First-principles data

strontium molybdenum tungsten oxide (Sr₂MoWO₈) (I4̄m2)
functional: MACE-MPA-0 (machine-learned potential)
incompressibility: 60 GPa

Y3UBi4 (Pm-3m)
functional: DFT-PBEsol
incompressibility: 61 GPa

Sn₂La₃BiPb₂O₁₂ (R3)
functional: MACE-MPA-0+D3(BJ) (machine-learned potential)
incompressibility: 72 GPa

MnFe₅PdNi₃ intermetallic (P4mm)
functional: DFT-PBEsol
remark: doubtful
incompressibility: 202 GPa

Sc₄Ni₆SiGe (P3̄m1)
functional: PET-OMat-S (machine-learned potential)
incompressibility: 135 GPa

Ni₆AuZn₅ intermetallic (P2/m)
functional: MACE-MPA-0 (machine-learned potential)
incompressibility: 148 GPa

calcium cadmium iodide (Ca₂CdI₆) (C2/m)
functional: PET-MAD-S 1.6+D3(BJ) (machine-learned potential)
incompressibility: 14 GPa

Zr2V2Cu3AgGa8 (Fmm2)
functional: MACE-MPA-0 (machine-learned potential)
incompressibility: 101 GPa

Cu₅Zn₆ intermetallic (Immm)
functional: PET-OMAD-S (machine-learned potential)
incompressibility: 115 GPa

MgCd₃TeSe₃ (R3m)
functional: MACE-MPA-0+D3(BJ) (machine-learned potential)
incompressibility: 43 GPa

Au2Ag3 (R-3m)
functional: DFT-PBEsol
incompressibility: 141 GPa

K₂TeI₂Br₂ (Fmmm)
functional: DFT-HSE06
incompressibility: 9 GPa

beryllium osmium silicide (BeOsSi) (I4mm)
functional: DFT-PBEsol
incompressibility: 254 GPa

Zr2Ni2Ag (P4/mbm)
functional: EAM (force field)
incompressibility: 134 GPa

B₈N₃P₄As (Pmm2)
functional: DFT-PBEsol
incompressibility: 204 GPa

Ba2Ir2S3O (Pm)
functional: MACE-MPA-0 (machine-learned potential)
incompressibility: 52 GPa

Ba2Mg6Sn3 (P-62m)
functional: SevenNet-l3i5 (machine-learned potential)
incompressibility: 34 GPa

Co₂Pd₂Ni₅ intermetallic (C2/m)
functional: EAM (force field)
incompressibility: 160 GPa

Zr3Ti3GeSi2 (P-62m)
functional: PET-MAD-S 1.6 (machine-learned potential)
incompressibility: 115 GPa

Al3GaP2Sb2 (Pm)
functional: DFT-PBEsol
incompressibility: 65 GPa

AgCdHgBSe₄ (I4̄)
functional: DFT-r2SCAN
incompressibility: 61 GPa

In3Se3S (R-3m)
functional: DFT-PBEsol
incompressibility: 54 GPa

YScMn₂CSi₂ (Cm)
functional: PET-OMat-S (machine-learned potential)
incompressibility: 125 GPa

Zr2PdGa (P4/mmm)
functional: SevenNet-l3i5 (machine-learned potential)
remark: doubtful: it relaxed to a cell whose proportions differ from the given one's by over 8%
incompressibility: 123 GPa